K₂Sr₂CuO₂F₄ (I4/mmm, tetragonal) / DFT-r2SCAN / density: 4.01 g/cm³ / energy above competing phases: 75 meV/atom / cohesive energy: 4.52 eV/atom
La₂Ni₄B₅ (C2/m, monoclinic), without spin polarization / DFT-PBE / density: 6.98 g/cm³ / cohesive energy: 5.74 eV/atom / states at Fermi level: 0.52 per eV per atom
K₂PtH₆ (Fm-3m, cubic) / DFT-r2SCAN / density: 3.47 g/cm³ / energy above competing phases: -102 meV/atom / cohesive energy: 2.86 eV/atom
Ca₂Mn₅Al₃ (I4/mmm, tetragonal) / DFT-r2SCAN / density: 3.63 g/cm³ / cohesive energy: 3.28 eV/atom / states at Fermi level: 0.43 per eV per atom
Mg₃Pd (Cmcm, orthorhombic) / DFT-PBE / density: 3.69 g/cm³ / cohesive energy: 2.45 eV/atom / states at Fermi level: 0.38 per eV per atom
Li₂FeN (P6/mmm, hexagonal) / DFT-r2SCAN / density: 3.15 g/cm³ / energy above competing phases: 58 meV/atom / cohesive energy: 3.52 eV/atom / states at Fermi level: 0.08 per eV per atom
Ca₂Mn₅O₈ (I4/mmm, tetragonal) / r2SCAN+U / density: 4.40 g/cm³
Ti₂Ta (I4/mmm, tetragonal) / DFT-PBE / density: 8.72 g/cm³ / energy above competing phases: 94 meV/atom / cohesive energy: 6.14 eV/atom / states at Fermi level: 2.13 per eV per atom